First-principles data

Cu2NbAl (P4/mmm) | r²SCAN | incompressibility 160 GPa
orthorhombic Hf₂PdPt (No. 38) | r²SCAN | average volume per atom 18.6 Å³/atom
hexagonal Nb₃AlB₈ (No. 191) | r²SCAN | color coordinate L* 79 | colour parameter a* 1 | b* 4 | CIELAB chroma 4
tetragonal La₂Ni₂Ga (No. 127) | r²SCAN | Ni NQCC (absolute value) 23.7 MHz | max. NQR freq. (Ni) 11.9 MHz | electric field gradient Vzz at Ga 2.50 ×10²¹ V/m² | EFG asymmetry parameter η at the Ga site 0.00 | Ga NQCC (absolute value) 10.3 MHz | max. NQR freq. (Ga) 5.16 MHz